1. free-standing Hf0.5Zr0.5O2 slab (parent phase: monoclinic P21/c, orientation: (110), cation layers: 8), Hf/Zr alternating plane by plane, 1×2 in-plane cell, unpassivated: r²SCAN+rVV10 (remark: not checked against measurements) effective CN in cation plane 1, counted from the surface of higher vacuum energy 5.3, effective CN in cation plane 2, counted from the surface of higher vacuum energy 6.5, effective CN in cation plane 3, counted from the surface of higher vacuum energy 6.7, effective CN in cation plane 4, counted from the surface of higher vacuum energy 6.7, effective CN in cation plane 5, counted from the surface of higher vacuum energy 6.7, effective CN in cation plane 6, counted from the surface of higher vacuum energy 6.7